Calculated properties

HfSiO4 in I41/amd, vanadium (V, which isn't a vacancy) on Hf's site, in its lowest form at each charge
functional: DFT (r2SCAN)
remark: the supercell may bias an open shell's anisotropy; not checked against measurements
formation energy shift per percent of tensile biaxial (001) strain, q = -1, at E$_F$ = E$_V$: 68 meV/%
minimum ∂E$_{form}$/∂ε over orientations, uniaxial tension along [100] with lateral relaxation, charge state -1, Fermi level at E$_v$: 9 meV/%
formation energy change per unit tensile strain under [100] uniaxial stress, highest value over orientations, q = -1, E$_F$ at the valence band maximum: 56 meV/%

cyclo[CH$_2$CH$_2$CH$_2$CHCH]* on D0₂₃-ZrAl$_3$(110), Al termination
functional: rev-vdW-DF2
remark: this method missed its lab check
adsorption energy E$_{ads}$ (negative = bound): -0.98 eV
reaction energy of formation from gaseous CH$_4$ and gaseous H$_2$: 3.83 eV

hydroxylated α-Al$_2$O$_3$(0001) (15.3 bridging OH/nm²), C atom (in C4H12NSi; bonded to N and 3 C) of the adsorbed product of the step O-H* + SiH2(NHtBu)2 → O-SiH2(NHtBu)* + tBuNH2, coverage 0.73 per nm²
functional: r2SCAN ΔSCF on r2SCAN+rVV10 geometries
remark: not checked against measurements; the product may have lower forms
initial-state part of the C 1s shift (relative to C bonded to N and 3 C in gaseous SiH2(NHtBu)2): -0.05 eV

B on Si's site with added H near the interface of pseudomorphic Si0.75Ge0.25 on Si(001), 3.4 Å into the Si from interface 1
functional: hybrid DFT (HSE06)
remark: one site in one model; shallow levels aren't counted
charge state stable throughout the band gap of Si$_{0.75}$Ge$_{0.25}$: 0.00 e

Pbcn GeO$_2$ (110) slab model (α-PbO$_2$ prototype, 8 cation layers, no substrate), indexed on a 4.3 × 5.3 × 4.8 Å cell, bare
functional: r2SCAN+rVV10
remark: not checked against measurements; the k-mesh can miss a band edge
VBM depth below the mean vacuum level of the two faces: 7.96 eV
electron affinity averaged over both surfaces: 5.54 eV
calculated E$_g$ (counting any surface states): 2.42 eV

clean (10$\bar{1}$0) face of GaN, reaction C3H8(g) → CH(CH3)2* + H* (dissociative adsorption; CH(CH3)2 goes to the Ga atom and H to the N atom) at two top atoms that face each other across a trough (bare Ga and bare N), 1.32 nm² cell
functional: transition-state theory on r2SCAN+rVV10
remark: this method missed its lab check on barriers
log10 of the reaction rate per free site in s⁻¹ from the gas at 1 Torr and 700 °C: 0.2
log10 of the reaction rate per free site in s⁻¹ from the gas at 1 Torr and 900 °C: 0.5
log10 of the reaction rate per free site in s⁻¹ from the gas at 1 Torr and 1100 °C: 0.8
log10(k/s⁻¹) from the adsorbed state at 700 °C: 8.4
log10(k/s⁻¹) from the adsorbed state at 900 °C: 9.1
log10(k/s⁻¹) from the adsorbed state at 1100 °C: 9.5

interstitial Cl in non-crystalline In-Ga oxide of metal ratio In:Ga = 1:5, at a site where it rests at charge -1 as a chloride ion, with Cl bonded to In at 2.57 Å, In at 2.94 Å, Fermi level at the conduction band minimum, against ½Cl2
functional: DD-PBE0
remark: a learned potential made the glass; not checked against measurements; one site in one model; includes a lasting rearrangement of the glass
formation energy of the defect in the -1 charge state: -1.71 eV

monoclinic HfO2 in P21/c, Al on Hf's site next to a vacancy of O, on the O site with 4 Hf neighbours at a mean 2.20 Å, net spin 1 μB at charge 0 and 0 μB at charge -1, in a metastable form at charge 0
functional: HISS
remark: the host also self-traps holes; such values missed their lab check
photoluminescence linewidth at 0 K for recombination of a valence-band hole with the defect in charge state -1: 0.51 eV

amorphous In-Zn-O with In:Zn = 5:1, In atom (bonded to 5 O; 3.28 Å from the defect) at interstitial H (charge +1; as a hydroxyl; nearest metals In at 2.6 Å, In at 2.8 Å, In at 2.9 Å, In at 2.9 Å and In at 3.1 Å)
functional: DFT (r2SCAN)
remark: not checked against measurements; a learned potential made the glass; without the cell's charged background, about 0.2 eV higher per unit of positive charge; with the core hole its sign may differ
initial-state chemical shift of the In 1s binding energy from its mean in the defect-free film: 0.16 eV
In 1s BE shift (initial state only, same atom, defective minus pristine): 0.03 eV

N grain-boundary diffusion in fcc Rh along the Σ5 (310)[001] symmetric tilt boundary
functional: DFT-PBEsol
remark: the same calculation in r2SCAN missed its lab check
activation energy for diffusion along [001] (including any defect formation energy): 0.55 eV
activation energy for diffusion along [1$\bar{3}$0] (including any defect formation energy): 1.00 eV
change in diffusion activation energy from bulk to boundary (direction of lowest activation energy): -0.84 eV
difference between grain-boundary and bulk activation energies plus segregation energy (lowest-barrier direction): -2.15 eV

HfB2 in P6/mmm, Y migration by the vacancy mechanism, on Hf's site, paired with a vacancy of Hf
functional: PBEsol on r2SCAN geometries
remark: not checked against measurements; may not be converged with the cell's size
E$_b$(solute–vacancy), with E$_b$ > 0 for attraction: -0.19 eV

Si$_2$H$_6$ adsorbed on Mo(321) with an Cl precoverage of 7.2 nm⁻², 1.11 nm² cell
functional: rev-vdW-DF2
remark: this method missed its lab check on clean surfaces; the layer rearranges into a higher form than its reference, and a lower one may exist; an adsorbed state may be short-lived; it may split as it lands
adsorption energy E$_{ads}$ (negative = bound): -0.98 eV
ΔE$_{ads}$ relative to the clean surface (positive = weaker adsorption): 1.78 eV